Tl₅CrSe₄ (space group C2/m, #12) by HSE06 -> calculated lowest direct bandgap 0.79 eV
Cs₃Pu₂Cl₈ (space group P-1, #2) by r2SCAN+rVV10 -> calculated lowest direct bandgap 0.21 eV, calculated Eg^SOC 0.20 eV
NaEuFeH₆ (space group F-43m, #216) by HSE06 -> calculated lowest direct bandgap 1.70 eV
o'-P₂O₅ by HSE06 -> calculated lowest direct bandgap 7.44 eV, calculated Eg^SOC 7.44 eV [observed: P2O5 (amorphous): optical gap = 8.6 eV (UV absorption edge)]